First-principles data

Task: estimate the ωB97X-D3(BJ) result for gaseous Rh(SiH3)(CO)4⁺ (doublet, cation of: tetracarbonyl(silyl)rhodium).
Answer: internuclear separation R(Rh–Si) 2.428 angstrom, shortest Rh–C bond length (central atom to ligand) 1.990 angstrom, longest Rh–C distance from the central atom to a ligand 2.109 angstrom, smallest C–Rh–C bond angle 96 °, widest angle at rhodium between two Rh–C bonds 160 ° and C-Rh-Si bond angle (min.) 82 °